Calculated properties

When thermal ALD of Pt on Pt(111) from MeCpPtMe3, then CH₃CH(CH₃)OH (doses: 10 Pa for 2 s then 100 Pa for 10 s, with 5 s purges) is calculated with a mean-field microkinetic model on rev-vdW-DF2 (worse than guessing on published processes) (remark: this model missed its lab check; the model has no sink for the precursor's carbon, so any that stays limits growth; no growth of Pt, with solid C favoured; that may be false, as this functional puts deposition too far uphill), the net Pt growth per cycle (100 °C) is 0.00 atoms/nm², the net Pt growth per cycle (200 °C) is 0.00 atoms/nm², the net Pt growth per cycle (300 °C) is 0.00 atoms/nm² and the net Pt growth per cycle (400 °C) is 0.00 atoms/nm².
When Hf segregated to the coincidence interface between Mo(110) and Ru(0001) (area per solute 1.05 nm², surface cell ratio 15:16, relative rotation 24.7°, residual Ru strain 3% / 0.9%) is calculated with RPBE (remark: the same calculation in r2SCAN missed its lab check; an idealized interface, with no sites tried inside the Ru), the Rice-Wang change in the work of separation per solute atom (negative if embrittling) (solute on the Ru fracture surface) is 0.13 eV.
When the band of the O-H stretch of OH bonded to Si (one mode per cell) at the reacting site before the step O-MoOCl3* + NH3 → O-MoOCl2(NH2)* + HCl (earlier: MoOCl4 binds at O-H and loses Cl as HCl) on α-cristobalite SiO₂(101) slab bearing 4.9 single silanols (≡Si-OH) per square nanometer of surface (supercell cross-section 1.6 nm²) is calculated with rev-vdW-DF2 (remark: not checked against measurements), the infrared intensity (per cell, field normal to the surface) is 9.0 km/mol.
When the F-43m GaAs host with tin incorporated at 3.12% of the arsenic lattice positions (6.9×10²⁰ cm⁻³) (periodic neutral impurities, r2SCAN lattice of the undoped host) is calculated with r2SCAN (remark: not checked against measurements), the change from spin-orbit coupling in the Fermi level's depth in the band (undoped host with as many holes in rigid bands) is 0.097 eV.